Calculations on Hf3Pt4Zn2 in C2/m, monoclinic with r²SCAN yield a closest Pt–Zn contact distance of 2.57 Å and a closest Hf–Pt contact distance of 2.73 Å. Calculations on Sr3Mn2ZrO9 in P-3m1 with r²SCAN+U yield a calculated band gap of 1.98 eV. Calculations on SrMg3GeN4 in Cm, monoclinic with r²SCAN yield a principal EFG component Vzz at the Sr site of -6.17 ×10²¹ V/m², an asymmetry parameter of the electric field gradient at Sr of 0.92, a Sr NQCC (absolute value) of 45.5 MHz, a highest nuclear quadrupole resonance frequency of strontium of 7.03 MHz, a principal EFG component Vzz at the Ge site of -9.13 ×10²¹ V/m² and an asymmetry parameter of the electric field gradient at Ge of 0.10. With r²SCAN, we obtain for Ba2Pb2YCu3O8 in P2221, orthorhombic a calculated density of 7.46 g/cm³. With HSE06, we obtain for FePtO4 in I41md, tetragonal a calculated band gap of 0.00 eV. Calculations on ZrCu2Al2 in P4/nmm, tetragonal with r²SCAN yield a zirconium 4d occupation number per atom of 3.1, a DOS-weighted average of E − EF over occupied Zr 4d states of -1.78 eV, a copper 3d occupation number per atom of 9.7, a DOS-weighted average of E − EF over occupied Cu 3d states of -3.72 eV, an aluminum 3p occupation number per atom of 2.6 and a DOS-weighted average of E − EF over occupied Al 3p states of -3.08 eV. With r²SCAN, we obtain for TbCd2 in P6/mmm, hexagonal a bare Drude plasma energy of 5.17 eV, an unscreened plasma energy (minimum over polarisation directions) of 4.50 eV, a lowest-energy plasmon of 7.35 eV, a plasmonic quality factor −ε1/ε2 at 633 nm of 0.59, a total solar absorptance of an opaque surface of 42 % and a visible transmittance T_vis at a film thickness of 10 nm of 43 %. Calculations on BaRh2GeP in I4mm with r²SCAN yield a bulk modulus of 84 GPa. Calculations on ZrSiAs in P4/nmm with r²SCAN yield a DOS(EF) of 0.30 per eV per atom. With r²SCAN+rVV10 shifted to the HSE06 gap, we obtain for Cs2Te2 in Pbam, orthorhombic a calculated excess of the optical onset over the energy gap of 0.41 eV, a direct absorption edge (α = 10 μm⁻¹) of 2.36 eV, a direct optical absorption coefficient α at λ = 589 nm of 0.13 per μm and an ideal solar cell efficiency for a 0.5 μm thick absorber with direct absorption only of 14.4 %. With r²SCAN, we obtain for Cr3IrN in Pm-3m, cubic a color coordinate L* of 80, a CIELAB a* of -2, a b* value of -1 and a CIELAB chroma of 3. With r²SCAN, we obtain for Hf4C2SbS in P-6m2, hexagonal a calculated Eg (with SOC) of 0.00 eV. Calculations on K(H2SeO3)(HSeO3) in P21/c, monoclinic with r²SCAN+rVV10 yield a C44 of 13.3 GPa, a C55 of 19.5 GPa, a C66 of 25.9 GPa, a C15 of 2.9 GPa, a C25 of 2.3 GPa and a C35 of 3.0 GPa. With r²SCAN, we obtain for Y2Cu2Si3 in Cmcm, orthorhombic a reflectance (λ = 450 nm) of 51 %, a reflectance (λ = 550 nm) of 51 %, a reflectance (λ = 633 nm) of 49 % and a reflectance (λ = 650 nm) of 50 %. With r²SCAN, we obtain for Li7Nb8O24 in P1 a C11 of 189 GPa, a C12 of 52.4 GPa, a C13 of 65.9 GPa, a C22 of 193 GPa, a C23 of 72.5 GPa and a C33 of 228 GPa. Calculations on TaPtAl in I4mm, tetragonal with r²SCAN yield an Al NQCC (absolute value) of 3.51 MHz and a highest nuclear quadrupole resonance frequency of aluminum of 1.05 MHz.